Mn2FePd3Ni3 (R32) by HSE06 (remark: not the ground state) -> volume 14.0 Å³ per atom
In2GaTe2Se(100) slab (I4mm), 8.4 Å slab by HISS -> work function 4.68 eV
Mg2Sc2MnS6, slab cut parallel to the (110) plane, slab thickness of about 10 Å, indexed in the ordered cell, S atoms nearest the surface replaced with O by HISS -> ionization potential 5.08 eV
SrZn2Al6 (P4/mmm), Eu on the Sr site, 1 out of 4 by PET-OMat-S (machine-learned potential) -> substitution energy -0.23 eV